1. baddeleyite-type HfO2, As_O defect, charge +2, spin 1/2, on the O site with 3 Hf at a mean 2.08 Å, about C1 symmetry, nucleus: Hf with 6 O at 2.04 to 2.19 Å and 1 As at 2.56 Å, 2.56 Å from the atom with the most spin: r²SCAN on HSE06 geometries (remark: this charge is never the stable one; the isotropic part lacks core polarization) A_iso(¹⁷⁷Hf) 15.5 MHz, ¹⁷⁷Hf dipolar HFC A_dip (A∥ = A_iso + 2A_dip) 4.97 MHz